DFT results

[r2SCAN meta-GGA] Zr2GaC in R3m, gallium-site germanium (GeGa), 1 in 7: electronic density of states near the Fermi level (within about 0.4 eV) = 0.358 states/eV per atom